- clean hexagonal La$_2$O$_3$(0001), etch step *OH + *OH → *O + H2O(g) (H2O forming from OH and a neighbouring OH; once the site has reacted with 2 HBr), 1.20 nm² surface cell: r2SCAN+rVV10 (remark: the initial surface may have a lower form) zero-point correction to the activation barrier -0.04 eV, zero-point correction to the reaction energy (to the separated products) -0.06 eV
- bare Si(100), with buckled dimers (p(2×2)), band of the N-C stretch of CH2 bonded to C and N (mixed with the C-C stretch of CH3 bonded to C; the lower in wavenumber of 2 such; 2 modes per cell) at the reacting site after the step Hf(NEtMe)4 → Hf(NEtMe)3* + NEtMe*, 1.2 nm² cell: GGA-PBEsol (remark: the product may have lower forms) harmonic wavenumber (intensity-weighted mean) 846 cm-1
- β-Si$_3$N$_4$, $\mathrm{Si_{N}}$–$\mathrm{Mg_{Si}}$ center, lowest-energy configuration for each charge state: r²SCAN (remark: not checked against measurements) relaxation volume (charge +3, Fermi level at the valence band top) 1.4 Å³, relaxation volume (charge +3, Fermi level at the conduction band bottom) 8.3 Å³, slope of the formation energy with tensile biaxial strain in the (001) plane (charge +3, Fermi level at the valence band top) -221 meV/%, slope of the formation energy with tensile strain under uniaxial stress along [100] (charge +3, Fermi level at the valence band top, minimum over orientations) -132 meV/%, slope of the formation energy with tensile strain under uniaxial stress along [100] (charge +3, Fermi level at the valence band top, maximum over orientations) 40 meV/%
- 4H-SiC, $\mathrm{C_{Si}}$–$\mathrm{As_{Si}}$ center, 4H polytype, +1 charge state, Si site with 4 C neighbors at 1.88–1.89 Å: r²SCAN Bader charge of C (one atom 1.0 Å from the defect's centre) -1.53 e, Bader charge of C (one atom 1.5 Å from the defect's centre) 0.10 e, Bader charge of C (mean over 2 atoms 2.3 Å from the defect's centre) -2.00 e, Bader charge of C (mean over 2 atoms 2.5 Å from the defect's centre) -2.25 e, Bader charge of Si (mean over 2 atoms 2.6 Å from the defect's centre) 2.71 e, Bader charge of Si (one atom 2.7 Å from the defect's centre) 2.72 e
- cyclo[CH(O)CH$_2$CH$_2$CHCHCH$_2$CH$_2$CH]* → cyclo[CCH(O)CH$_2$CH$_2$CHCHCH$_2$CH$_2$]* + H* on Rh(100): harmonic transition-state theory on rev-vdW-DF2 (remark: this method missed its lab check on barriers) log10 of the forward rate constant in s⁻¹ (200 °C) 13.0, log10 of the forward rate constant in s⁻¹ (300 °C) 13.1, log10 of the forward rate constant in s⁻¹ (400 °C) 13.1, log10 of the backward rate constant in s⁻¹ (300 °C, per site at unit coverages) 6.3
- Ta diffusion along the Rh(111)/Ti-terminated TiN(111) coincidence interface, 16:13 lattice match, 13.9° rotation, strains of -0.4% and -0.4% in TiN: RPBE (remark: the same calculation in r2SCAN missed its lab check; an idealized interface; metastable, as the host can rebuild around the defect) segregation energy from its most stable site in bulk Rh (negative if bound) 0.15 eV
- hydroxylated anatase TiO$_2$(001) surface (4.7 terminal OH/nm²), surface O atom (bonded to H and Ti, and to Ti of the adsorbate; 0.4 Å above the adsorbate-free surface's top heavy atom) beside the adsorbed product of the step O-Ti(OMe)3* + H2O → O-Ti(OH)(OMe)2* + MeOH (earlier: Ti(OMe)4 monomer binds at O-H and loses OMe as MeOH), 0.78 nm⁻² coverage: r2SCAN on r2SCAN+rVV10 geometries (remark: the real surface's full reconstruction is left out; the product may have lower forms) Bader charge of O (ground state) -1.26 e, Bader charge of O (with the core hole, counting its charge) -0.78 e
- ZB GaAs, $\mathrm{Te_{As}}$–$\mathrm{N_{As}}$ center, Cs-symmetric defect, net charge +1: RPBE at r2SCAN's lattice mean distance from N to 4 Ga neighbours (for the defect's N, 64-site cell, one k-point) 2.074 Å
- β-Ga$_2$O$_3$, $\mathrm{Au_{Ga}}$ defect, oct. Ga site, uncharged, defect conc. 1E20/cm³: PBEsol (partly with r2SCAN force constants) + T-matrix and Boltzmann transport (remark: the same calculation in r2SCAN missed its lab check) mean phonon-defect scattering rate from the force-constant change alone (1.5 THz) 1.3 ns⁻¹, mean phonon-defect scattering rate from the force-constant change alone (2 THz) 5.1 ns⁻¹, mean phonon-defect scattering rate from the force-constant change alone (3 THz) 30 ns⁻¹, mean phonon-defect scattering rate from the force-constant change alone (4 THz) 51 ns⁻¹, mean phonon-defect scattering rate from the force-constant change alone (6 THz) 65 ns⁻¹
- a CuInP2S6-type monolayer of CuInP2Se6, at -2% biaxial strain, relaxed from a polar start, dipole pointing up: r²SCAN (remark: not checked against measurements) valence band maximum relative to the vacuum above -5.457 eV, conduction band minimum relative to the vacuum above -3.936 eV
- P_i in amorphous Ta$_{75}$Si$_{25}$, atom relaxed after insertion at the largest voids, unweighted mean over sites: r²SCAN (remark: a learned potential made the glass) Bader charge of P (at the easiest hop's saddle) -1.55 e, Bader volume of P (at the easiest hop's saddle) 17.4 Å³, magnetic moment of P (at the easiest hop's saddle) 0 μB, distance from P to its nearest atom (at the easiest hop's saddle) 2.34 Å
- α-quartz GeO$_2$ in P3$_1$21, $\mathrm{Mg_{Ge}}$ defect, charge +1, spin 3/2, about C2 symmetry, nucleus: Ge with 4 O at 1.72 to 1.82 Å, 1.82 Å from the atom with the most spin, mean of 2 alike: PBEsol on HSE06 geometries (remark: a lower, rearranged state exists; the ground state is unsure; the isotropic part lacks core polarization) isotropic ⁷³Ge hyperfine coupling a 5.14 MHz, axial ⁷³Ge hyperfine coupling b (A∥ = a + 2b) 0.12 MHz